First-principles data

- H-terminated Si(111) (one H per surface Si atom), reaction Si-H* + Zr(NMe2)4 → Si-Zr(NMe2)3* + HNMe2 (ligand exchange on a hydrogen-ended surface), in-plane supercell area of 1.15 nm²: r2SCAN+rVV10 new Zr-Si bond length in the product 2.84 Å